DFT results

r2SCAN+rVV10 gives GaMe3 adsorbed on Si(100)-(2×1), with one Cl on each dimer atom (molecular adsorption, coverage 0.85 nm⁻²) (remark: at best metastable, as a reacted form is lower in r2SCAN+rVV10) a minimum nonbonded Ga(ads)···Cl(surf) distance of 3.12 Å.